Mg2ScPd3 (P4/mmm) was studied in r2SCAN, where its N(E) within ~0.4 eV of EF equals 0.428 states/eV per atom.

Within OFR2, phosphorus on the oxygen site in cubic antiperovskite Ca3GeO (1-in-8 replacement) (remark: doubtful: it includes the strain energy of another functional's geometry) is found to have an energy of substitution of 6.06 eV.

Within r2SCAN, manganese on the iron site (site 2 of 5) in Fe5Co3B8 (Pmm2) (Mn doping level: 10%) is found to have a N(E) within ~0.4 eV of EF of 0.523 states/eV per atom, a near-EF spin polarization of -21.53 %, a total magnetization of the cell of 13.23 μ_B and a largest atomic spin magnetic moment of 2.248 μ_B.

Within r2SCAN+SOC, a neutral vacant palladium site (site 2 of 4) in Y2ZrPd9 (P4/mmm) (simulation box of 24 atoms) is found to have a N(E) within ~0.4 eV of EF of 0.287 states/eV per atom.

Within PBEsol, Ti5Si2N3 (Immm) is found to have a V/N of 11.8 Å³/atom.

Within HSE06, a (010)-oriented surface of V7Ru5 (Cmmm) (12.6 Å thick) is found to have a N(E) within ~0.2 eV of EF of 0.525 states/eV per atom.

A (110) thin film of PbSbO2I (slab thickness of about 11 Å, indexed in the ordered cell, I atoms nearest the surface replaced with Cl) was studied in LDA, where its conduction band minimum below the vacuum level equals 3.61 eV.

Within BEEF-vdW, a (100)-oriented surface of VNbO4 (Cmm2) (9.9 Å thick) is found to have an electron work function of 4.68 eV.

Within revTPSS, a neutral vacant arsenic site (site 3 of 3) in Al6PAs5 (C2) (simulation box of 48 atoms) is found to have a total magnetization of the cell of 1 μ_B and a largest atomic spin magnetic moment of 0.052 μ_B.

Within HSE06+D3, a sheet of AgCoCl3 (Cmc21) (1 layer) (remark: not the ground state) is found to have a mean nearest-neighbour (NN) spacing of 2.342 Å, a z_max − z_min of the atomic positions of 8.229 Å, a unit-cell parameter a of 3.784 Å and a b of 6.338 Å.

Within PBEsol, a neutral Cu vacancy in ZrNi4Cu (F-43m) (24-atom cell) is found to have a N(E) within ~0.4 eV of EF of 0.760 states/eV per atom.

A (010)-oriented surface of SnPtO4 (Cmmm) (13.2 Å thick) was studied in HSE06, where its calculated lowest direct bandgap equals 0.842 eV.

A (100) thin film of SrZn2Al2 (slab thickness of about 8 Å, indexed in the ordered cell, Al atoms nearest the surface replaced with Si) was studied in r2SCAN (remark: doubtful), where its N(E) within ~0.2 eV of EF equals 0.312 states/eV per atom.

Gallium on the tin site (next to 2 Si and 2 Sn) in Sn2GeSi11 (P1) (1-in-4 replacement) was studied in r2SCAN, where its unit-cell parameter a equals 3.869 Å, its b equals 8.902 Å, its unit-cell parameter c equals 9.718 Å, its mean dopant-site bond length (CN = 4) equals 2.511 Å and its ΔV/V (per-atom volumes) equals -1.618 %.

Within AM05, a (110) thin film of La2AlSi (slab thickness of about 10 Å, indexed in the ordered cell, La atoms nearest the surface replaced with Y) is found to have a calculated band gap of 0.00 eV.

Molybdenum on the chromium site in Cr2Hf2C3 (P-1) (1-in-10 replacement) was studied in HSE06, where its energy of substitution equals -0.89 eV.

RbFeGaF6 (P312) was studied in MGGAC, where its largest atomic spin magnetic moment equals 3.750 μ_B.

A (110)-oriented surface of HfZr2Cu (P4/mmm) (11.1 Å thick) was studied in r2SCAN+D3(BJ)-ATM+SOC, where its electron work function equals 3.84 eV.

A (100)-oriented surface of Ta3Mo5 (I4mm) (11.2 Å thick) was studied in BEEF-vdW (remark: doubtful: it includes the strain energy of another functional's geometry), where its surface energy per unit area equals 2.89 J m⁻².

MgSbSe2Br (C2/m) was studied in HSE06, where its enthalpy of formation equals -0.93 eV atom⁻¹.

Fe3Se4 (R-3) was studied in r2SCAN, where its N(E) within ~0.4 eV of EF equals 0.611 states/eV per atom, its near-EF spin polarization equals -13.25 % and its largest atomic spin magnetic moment equals 2.686 μ_B. As measured, Fe3Se4 (monoclinic, pseudo NiAs type, C2/m) has an ordered moment of 2.89 μB (powder, for Fe, 4.2 K, Fe(1) site, 2(c), neutron diffraction).

A (001)-oriented surface of Mg2YGa4 (C2/c) (8.7 Å thick) was studied in PBEsol, where its surface energy per unit area equals 1.01 J m⁻².

Within r2SCAN, the neutral lithium interstitial in Mn3TeO8 (P2) (simulation box of 24 atoms) is found to have a maximum atomic displacement in the host lattice of 0.140 Å.

A (101)-oriented surface of Ta4VMn5 (P4/mmm) (8.8 Å thick) was studied in PBEsol, where its N(E) within ~0.2 eV of EF equals 0.850 states/eV per atom.

Within HSE06, the (010) surface of TiSi3C4 (Cm) (7.8 Å film) is found to have a calculated lowest direct bandgap of 1.872 eV.

Cr2AlC (R3m) was studied in HSE06, where its N(E) within ~0.2 eV of EF equals 0.335 states/eV per atom and its mean carrier speed at the Fermi energy equals 4.033 10⁵ m/s.

Within PBEsol, a neutral vacant oxygen site in La3SeO3 (R-3) (pure-element reservoirs, 28-atom supercell) is found to have a formation energy E_f of 6.21 eV.

Within HISS, TiWB2 (Pmc21) is found to have a N(E) within ~0.2 eV of EF of 0.128 states/eV per atom.

Within HSE06, a (110)-oriented surface of Ti8C2N3 (C2/m) (5.1 Å thick) is found to have an electron work function of 3.41 eV.

A (010)-oriented surface of Bi2InS4Cl (C2/m) (3.9 Å thick) was studied in r2SCAN, where its IP equals 6.73 eV.

Within PBEsol, LiCu2AgCl4 (I-4) is found to have a calculated band gap of 0.99 eV.

Within r2SCAN, ordered Sn0.6Ge0.4 (Imma) is found to have an enthalpy of formation of 0.07 eV atom⁻¹.